First-principles data

diamond cubic Si (space group No. 227), scandium at a substitutional site (Sc(Si)), charge 0, spin 1/2, about Cs symmetry, nucleus: Si with 4 Si at 2.35 to 2.36 Å, 7.17 Å from the atom with the most spin, mean of 2 alike; r²SCAN on HSE06 geometries (remark: sensitive to the k-mesh; the isotropic part lacks core polarization); Si-29 contact hyperfine constant -4.23 MHz; b(²⁹Si) (A∥ = a + 2b) -1.34 MHz
m-HfO2(-111) fluorinated to 18.3 F per nm², ligand transfer F* + AlCl3 → Cl* + AlFCl2, which hands Cl to a top Hf atom (originally bonded to 5 F and 3 O), cell area 1.31 nm²; r²SCAN+rVV10 (remark: other bonds change too; the starting site has a lower form; the surface is metastable, as it has a lower form); length of the newly formed Cl-Hf bond in the product 2.35 Å
pseudomorphic Al film on the bare TiC(100) surface; r²SCAN+rVV10 (remark: this method missed its lab check on wetting); energy cost per film atom of growing monolayer 1 from strain-free bulk metal (negative when wetting is favoured) -0.29 eV; energy per atom to add ML 2, referenced to strain-free bulk metal -0.12 eV; energy per atom to add ML 3, referenced to strain-free bulk metal 0.31 eV; formation energy of the first monolayer per unit area, from the bulk metal and the bare substrate -0.50 J/m²; Eb(1 ML) = (E_slab + N E_atom − EML/slab)/N 4.03 eV
adlayer of acac on Si-terminated MnP-type RhSi(011) (axes b < a < c), 1.58 nm² cell, acac: acetylacetonate; rev-vdW-DF2 (remark: the surface itself rearranges); work function at a coverage of 5.1 per nm² 4.04 eV; average net Bader charge on each adsorbate at 5.1 nm^-2 -0.87 e
alpha-quartz SiO2 (space group P3221), B on Si's site next to S on O's site, charge -1; r2SCAN meta-GGA (remark: such values missed their lab check); initial-state O 1s core-level shift (CLS, binding-energy scale) from pristine bulk for one atom in the shell 3.8 Å from the defect center, higher in value of the shell's 2 site classes -0.70 eV; initial-state O 1s core-level binding energy shift relative to the pristine crystal for an atom 4.1 Å from the defect center -0.70 eV
amorphous In-Ga oxide (In:Ga = 1:5), O atom (bonded to 1 In and 2 Ga; 1.58 Å from the defect) at interstitial H (charge -1; as a hydroxyl; nearest metals Ga at 2.3 Å, Ga at 2.4 Å, In at 2.6 Å, Ga at 2.8 Å and Ga at 3.0 Å); LAK on r²SCAN geometries (remark: such values missed their lab check; a learned potential made the glass; metals trap two of the electrons, and in HSE06 such forms are almost never as stable as charge +1); ¹⁷O C_Q 3.23 MHz
conversion of Ti(CH3C(CH2)CH3)Br3* to TiBr3* plus CH3C(CH2)CH3* on the Al3Ti(110) slab terminated by aluminum; harmonic transition-state theory on rev-vdW-DF2 (remark: this method missed its lab check on barriers); log10 of the rate constant of the forward reaction in s⁻¹ at 200 °C 8.2; log10 of the rate constant of the forward reaction in s⁻¹ at 300 °C 9.1; log10 of the rate constant of the forward reaction in s⁻¹ at 400 °C 9.7
F adatom on free-standing monolayer h-BN; rev-vdW-DF2 (remark: the conduction band edge is a weakly bound state; such values missed their lab check); trap depth Ec − Et (0/-) 3.35 eV
the reaction cyclo[CCCCHCHCH]* → CCHCHCHCC* on Al-terminated RuAl(100); rev-vdW-DF2 (remark: not checked against measurements); reaction energy with each species adsorbed separately 1.29 eV
InGaZnO4 in the amorphous phase, O atom (bonded to 2 In, 1 Ga and 1 Zn; 3.14 Å from the defect) at an O vacancy holding two H (charge +2; as one H on metal and a hydroxyl; the missing O was bonded to 2 In and 1 Zn; nearest metals In at 2.0 Å, In at 2.3 Å, Zn at 2.7 Å, Ga at 3.4 Å and Ga at 3.6 Å); LAK on r²SCAN geometries (remark: such values missed their lab check; a learned potential made the glass; the structure isn't a minimum in HSE06); ¹⁷O C_Q -2.49 MHz
C segregated at the Σ9 (114)[1-10] symmetric tilt grain boundary in bcc Mo, area per solute atom of 0.84 nm²; RPBE (remark: only its sign in r2SCAN was checked against measurements); free-surface minus interface segregation energy per solute atom (Rice-Wang, negative = embrittling), with the solute at its as-cleaved surface site 0.47 eV
oxygen vacancy in 2:1:1 amorphous In-Ga-Zn oxide (In:Ga:Zn cation ratio), 171-atom model no. 2, EF = E_CBM, chemical potential from ½O2; HSE06 hybrid DFT (remark: a learned potential made the glass; not checked against measurements; corrected for the glass's own relaxation); sum of the lowest formation energy and the long-range migration barrier, charge +2 2.94 eV
clean Cu(111), ordered monolayer of the phosphonic acid C6H2F5O3P (R-PO(OH)2 → RPO3H* + ½ H2, R = pentafluorophenyl), 3.64 molecules/nm², 2 per cell; BEEF-vdW on rev-vdW-DF2 geometries (remark: this kind of calculation missed its lab check; such changes were mostly too negative); work function shift relative to the uncoated surface 0.28 eV
(110) facet of ZnF2, reaction Zn* + F* + Ga(NMe2)3(g) → Zn(NMe2)* + GaF(NMe2)2(g) at a top Zn atom (originally bonded to 5 F), cell area 1.65 nm²; ωB97M-V//r²SCAN+rVV10 (remark: not checked against measurements); ligand uptake energy (negative = exothermic) 0.24 eV
the reaction Ti(N(CH3)2)2(NH)Cl2* → Ti(N(CH3)2)2(HCl)NCl* on N/Ti-terminated TiN(100); harmonic transition-state theory on r²SCAN+rVV10//rev-vdW-DF2 (remark: the same calculation in rev-vdW-DF2 missed its lab check on barriers); log10 of the rate constant of the forward reaction in s⁻¹ at 200 °C -6.7; log10 of the rate constant of the forward reaction in s⁻¹ at 300 °C -3.1; log10 of the rate constant of the forward reaction in s⁻¹ at 400 °C -0.6; 300 °C reverse rate constant, log10(k/s⁻¹) 11.8
TiO2 in the anatase structure with Ti-site substitution of 1 Zr per 8 f.u., coherently strained (101) film, biaxial ε∥ = 0%, P-42m symmetry; DFT (PBEsol) (remark: not checked against measurements); calculated band-gap energy 2.15 eV
elementary step CHC* → CH* + C* on Mo5Si3(110) with Si termination; optB88-vdW//rev-vdW-DF2 (remark: not checked against measurements); reaction energy with each species adsorbed separately 0.29 eV
solid Si6Cl12 (SMILES Cl[Si]1(Cl)[Si](Cl)(Cl)[Si](Cl)(Cl)[Si](Cl)(Cl)[Si](Cl)(Cl)[Si]1(Cl)Cl), molecular crystal, sp. gr. C2/c, Z(primitive) = 2; rev-vdW-DF2; mass per unit volume 1.874 g/cm³; lattice parameter along the unique axis 9.676 Å; lowest zone-centre optical phonon wavenumber 22 1/cm
Ta(CH3C(CH2)(CH3)N) adsorbed on N-terminated ε-TaN(10-11); optB88-vdW//rev-vdW-DF2 (remark: the same calculation in rev-vdW-DF2 missed its lab check); E_f (vs. Ta(s), CH4(g), NH3(g), H2(g)) 1.72 eV
SiCl2 adsorbed on the clean NiAl(110) surface, molecularly adsorbed at 1.08 per nm²; vdW-DF2 (remark: the same calculation in r2SCAN+rVV10 missed its lab check); adsorption energy (negative if bound) -1.32 eV
gas-phase dissociation Hf(vinyl)(OMe)3 → Hf(OMe)3 + C2H3; PBE0-D3(BJ)//ωB97X-D3(BJ) (remark: not checked against measurements); energy required to break the bond at T = 0 K 3.61 eV
amorphous InGaZnO_x (In/Ga/Zn molar ratio 3/1/1), In atom (bonded to 5 O; to 6 O without the defect; 2.84 Å from the defect) at interstitial H (charge -1; as a hydroxyl; nearest metals Zn at 2.5 Å, Ga at 2.5 Å, Zn at 2.5 Å, In at 2.6 Å and In at 2.8 Å); HSE06 on r²SCAN geometries (remark: such values missed their lab check, which had only other elements; a learned potential made the glass; it may ionize in a larger cell; metals trap two of the electrons, and in HSE06 such forms are almost never as stable as charge +1; includes a lasting rearrangement of the glass); ¹¹⁵In C_Q 217 MHz
the reaction AlF* + H* → Al* + HF* on Rh(111); rev-vdW-DF2 (remark: this method missed its lab check; only an estimate, as no saddle converged; the top lies below the separated reactants or products); activation barrier from reactants adsorbed at infinite separation 2.28 eV
bare C54-phase TiSi2(001), C atom (bonded to 3 H and C; one of 2 alike) of intact adsorbed iPrOH, at a coverage of 0.64/nm²; r²SCAN ΔSCF on r²SCAN+rVV10 geometries (remark: not checked against measurements; the thin slab distorts; the surface is metastable, as it has a lower form); initial-state part of the C 1s shift (relative to C bonded to 3 H and C in gaseous iPrOH, after adding the adsorbate-free surface's work function) 0.95 eV
amorphous MoO3 with 4.1 OH/nm² (model of the native oxide on Mo), reaction SiMe2(NMe2)2 → SiC6H18N2(H)* (in which the surface's O-H bond parts, with what it took from the surface in brackets; SiMe2(NMe2)2 = bis(dimethylamino)dimethylsilane), lateral cell area 1.46 nm², under 10 Pa of gas; transition-state theory on rev-vdW-DF2//r²SCAN+rVV10 (remark: this method missed its lab check on sticking probabilities; an electron probably moves on adsorption; no saddle was found; one patch of a glass that a learned potential made; the adsorbed molecule is an ion); log10(forward TOF / s⁻¹) at 250 °C, without the back reaction 4.3
2H-WSe2 (P63/mmc) with Re on 4.17% of the W sites (6.7×10²⁰ cm⁻³), bulk layered crystal, periodic array of neutral dopants, at the undoped r2SCAN+rVV10 lattice, site symmetry mm2, no spin-orbit coupling; LAK on r²SCAN+rVV10 geometries (remark: not checked against measurements; another form is close in energy, and other methods may prefer it); Re contribution to the conduction band minimum 6.9 %; difference in conduction band edge energy between spin channels (minority minus majority) -0.064 eV
cubic InAs (space group No. 216), silver substituting for indium (Ag(In)), under the most favourable growth conditions for the dopant, Δμ_Ag = 0 eV and Δμ_In = -0.72 eV relative to the elemental phases; r²SCAN+rVV10 with HSE06 band edges (remark: not checked against measurements); charge-state 0 formation energy (EF at the VB maximum) 1.93 eV; charge-state -1 formation energy (EF at the VB maximum) 2.10 eV; formation energy for EF in the middle of the band gap 1.89 eV
a-Ta2O5 with an OH site density of 4.7 sites/nm², tricarbonyl(trimethylenemethane)ruthenium adsorbed on a full inhibitor layer of bis(dimethylamino)dimethylsilane (bound by SiMe2(NMe2)2 + H* → SiC4H12N* + C2H7N; 3.1 per nm²), less one molecule per cell,, supercell area of 1.27 nm²; transition-state theory on HSE06-D3(BJ)//r²SCAN+rVV10 (remark: not checked against measurements; one patch of a glass that a learned potential made; the slab has a lower form; with estimated vibrations); common logarithm of k_des in s⁻¹ for the molecularly adsorbed species leaving intact at 150 °C 12.3
alpha-GaN, vacancy on the nitrogen sublattice (V(N)), charge +1, atom: Ga with 3 N at 1.93 to 1.94 Å, 1.9 Å from the defect; HSE06 ΔSCF on r²SCAN geometries (remark: such values missed their lab check, which had only other elements); Ga 2p core-level shift relative to the perfect crystal 0.69 eV
reaction Ta(N(CH3)2)* → Ta(CH3NCH2)* + H* on Al-terminated Al3Ta(110); r²SCAN+rVV10//rev-vdW-DF2 (remark: the same calculation in rev-vdW-DF2 missed its lab check; the barrier may be too low, as DFT didn't follow the whole path); activation energy from the adsorbed reactant 0.52 eV
isolated neutral H–Na diatomic system, lowest-energy state found, with respect to the isolated atoms; scalar-relativistic LDA (remark: not checked against measurements); two-body interaction energy at 0.25 Å separation 181.9 eV; two-body interaction energy at 0.3 Å separation 120.0 eV; two-body interaction energy at 0.35 Å separation 82.28 eV; two-body interaction energy at 0.4 Å separation 58.47 eV; two-body interaction energy at 0.45 Å separation 42.98 eV; two-body interaction energy at 0.5 Å separation 32.59 eV
a-Al2O3 with an OH site density of 7.2 sites/nm², reaction O-H* + Si(nBu)(OH)3 → O-Si(nBu)(OH)2* + H2O (Si(nBu)(OH)3 = butyltrihydroxysilane), supercell area of 1.11 nm²; HSE06-D3(BJ)//r²SCAN+rVV10 (remark: not checked against measurements; one patch of a glass that a learned potential made; the slab has a lower form); E(adsorbed products) − E(separated reactants) -1.60 eV; reaction energy between isolated reactants and isolated products -0.89 eV; desorption energy E_des of the gas-phase product 0.71 eV